Calculated properties

Task: estimate the r2SCAN + T-matrix and Boltzmann transport result for the Nᵢ defect in diamond cubic Si (space group Fd3̄m, cubic) (charge +1, no free-carrier scattering) (remark: this method missed its lab check on dopants that give free carriers; rough, as an atom is too loosely held to be harmonic).
Answer: defect concentration at which κ_latt(300 K) is 10% below its defect-free value 3.9e+18 per cm³ and defect concentration at which κ_latt(300 K) is 50% below its defect-free value 6.8e+19 per cm³

Task: estimate the LAK ΔSCF on r2SCAN geometries result for an In atom (with a share of the trapped electrons; neighbours O at 2.04, 2.21, 2.39 and 2.39 Å; H at 1.89 Å; nearest metal Ga at 2.68 Å; 1.74 Å from the defect) at an O vacancy holding one H (charge -1; as H on metal; the missing O was bonded to 3 In and 1 Ga; nearest metals Ga at 1.6 Å, In at 1.7 Å, In at 2.3 Å, In at 2.5 Å and Ga at 3.7 Å) in amorphous In-Ga-Zn oxide (In:Ga:Zn = 3:2:1) (remark: not checked against measurements; a learned potential made the glass; it may ionize in a larger cell; metals trap two of the electrons, and in HSE06 such forms are almost never as stable as charge +1; without the cell's charged background, about 0.2 eV higher per unit of positive charge).
Answer: EB(In 3d) − ⟨EB(In 3d, defect-free film)⟩ -0.49 eV